compound & space group & functional & result \\
\hline
Na5PuO6 & C2/m & DFT-r2SCAN & mean Bader basin volume (Na) 8.1 Å³; mean Bader basin volume (Pu) 13.1 Å³; mean Bader basin volume (O) 16.5 Å³ \\
HfFeCo2B & P4/mmm & DFT-r2SCAN & mean Bader basin volume (Hf) 12.6 Å³; mean Bader basin volume (Fe) 12.0 Å³; mean Bader basin volume (Co) 12.3 Å³; mean Bader basin volume (B) 7.5 Å³ \\